Computed values

Nb5Ir4Pt (P4/mmm)
functional: r2SCAN meta-GGA
mean Bader charge (Nb): 1.20 e
mean Bader charge (Ir): -1.22 e
mean Bader charge (Pt): -1.13 e

Ir5In2B4 (Cm)
functional: r2SCAN meta-GGA
remark: metallic, and in good metals electrons carry most of the heat
bulk over shear modulus: 3.44
longitudinal sound speed: 4.60 km/s
transverse sound speed: 2.10 km/s
mean sound speed: 2.37 km/s
Debye temperature: 297 K
minimum lattice thermal conductivity: 0.87 W/(m K)